With DFT (r2SCAN), we obtain for Heusler Cu2ZrAl a ΔHf of -0.39 eV atom⁻¹. Calculations on the cesium calcium zinc chloride CsCaZnCl5 (space group C2/c, No. 15) with r2SCAN+rVV10 yield a ΔHf of -2.18 eV atom⁻¹. Calculations on Mn7S2Cl10 (space group P-3m1, No. 164) with r2SCAN+U+rVV10 yield a ΔHf of -1.52 eV atom⁻¹. Calculations on RbNaSn2O3 (space group R32) with r2SCAN+rVV10 yield a ΔHf of -1.60 eV atom⁻¹.